DFT results

HSE06 run on rutile germanium dioxide (#136), N–Al defect pair (NO–AlGe), charge +1, spin 1/2, about C1 symmetry, nucleus: Ge with 5 O at 1.84 to 1.92 Å and 1 N at 1.94 Å, 1.94 Å from the atom with the most spin (remark: this charge is never the stable one; the sign means little, as η is near 1) finished: ⁷³Ge quadrupolar coupling constant = -24.0 MHz, EFG asymmetry parameter η = 0.99